Calculated properties

We ran r2SCAN with HSE06 band edges on the F$_{\mathrm{O}}$ defect in AlGeO$_{3}$ [P$\bar{3}$1m, No. 162] (growth conditions giving the lowest defect formation energy) (remark: further charges may be stable) and found that its formation energy with Fermi level in mid gap is 1.44 eV.
We ran r2SCAN with HSE06 band edges on the Zr$_{\mathrm{Si}}$ defect in wadeite (K$_{2}$O$_{9}$Si$_{3}$Zr) (growth conditions giving the lowest defect formation energy) (remark: further charges may be stable) and found that its formation energy with Fermi level in mid gap is 2.09 eV.
When the V$_{\mathrm{O}}$ defect in Bi$_{2}$O$_{7}$Ti$_{2}$ [C2/m, No. 12] (8j site at (0.23, 0.33, 0.74), most favorable growth conditions for the defect) is calculated with r2SCAN with HSE06 band edges (remark: further charges may be stable), the formation energy with Fermi level in mid gap is 0.46 eV.
We ran r2SCAN with HSE06 band edges on Bi on Sr's site in SrBi2O6 [P-31m] (in equilibrium with the phases into which the crystal would decompose) (remark: further charges may be stable) and found that its formation energy with Fermi level in mid gap is -0.46 eV.
When Fe on Bi's site in BiPS4 [Ibca] (site 8e at 0 0.25 0.11, in the growth that favours it most) is calculated with r2SCAN+rVV10 with HSE06 band edges (remark: further charges may be stable), the formation energy with Fermi level in mid gap is 1.08 eV.
When interstitial H in CuMgInTe3 [Cm] (in the growth that favours it most) is calculated with r2SCAN+rVV10 with HSE06 band edges, the formation energy with Fermi level in mid gap is 1.67 eV.
When Tb on In's site in ZnIn2Te3Se [P1] (site 1a at 0.48 0.52 1.0, in the growth that favours it most) is calculated with r2SCAN+rVV10 with HSE06 band edges, the formation energy with Fermi level in mid gap is 1.86 eV.
When the N$_{\mathrm{i}}$ defect in sinoite (N$_{2}$OSi$_{2}$) (growth conditions giving the lowest defect formation energy) is calculated with r2SCAN with HSE06 band edges, the formation energy with Fermi level in mid gap is 5.46 eV.